Simulation summary

orthorhombic Fe-Co-Pt compound FeCoPt2 (Pmm2)
functional: PBEsol
density: 15.93 g/cm³
mean distance to the nearest neighbour: 2.594 Å
lattice constant a: 3.757 Å
lattice constant b: 3.768 Å
lattice constant c: 7.438 Å
mean distance from Pt to its 12 nearest neighbours: 2.667 Å

orthorhombic Sr-Mg-Au compound SrMg2Au (Cmcm)
functional: BEEF-vdW
remark: doubtful: it includes the strain energy of another functional's geometry
formation energy: -0.45 eV/atom

CsRbZn2Sb2 (P-3m1)
functional: PET-OMat-S (machine-learned potential)
elastic constant C44: 9.77 GPa
highest zone-centre vibration of the computed cell: 183.2 cm⁻¹
Poisson's ratio (Hill average): 0.208
longitudinal speed of sound in a polycrystal: 3.142 km/s
transverse speed of sound in a polycrystal: 1.907 km/s
elastic Debye temperature: 189.5 K

trigonal WMoAsPBr2 (P3m1), 1 + 1 superlattice
functional: r²SCAN+rVV10
calculated band gap: 0.32 eV

monoclinic In2Ga2AsPSb2 (P2), 2 + 2 superlattice
functional: PBEsol
remark: doubtful
refractive index at 589 nm: 3.942
extinction coefficient at 193 nm: 2.307

trigonal iridium germanide Ir3Ge2 (P-3m1)
functional: PET-OMat-S (machine-learned potential)
shear modulus (Hill average): 67.19 GPa
Young's modulus (Hill average): 181.7 GPa
elastic constant C11: 306.3 GPa
elastic constant C12: 156.9 GPa
elastic constant C13: 174.9 GPa
elastic constant C33: 230.8 GPa

hexagonal niobium(IV) sulfide (P6_3mc)
functional: GFN1-xTB (tight binding)
volume: 15.6 Å³/atom

cubic Hf-Au-Ga compound HfAuGa (F-43m)
functional: r2SCAN
hole mass (harmonic mean over directions): 0.681 m_e
shear modulus (Hill average): 59.09 GPa
Young's modulus (Hill average): 155.2 GPa
elastic constant C11: 190.1 GPa
elastic constant C12: 113.0 GPa
elastic constant C44: 78.64 GPa